DFT results

formula & space group & method & Cu-site bond length averaged over the 5 nearest neighbours [Å] \\
\hline
VCuCdO4 & Cm & r²SCAN & 2.299 \\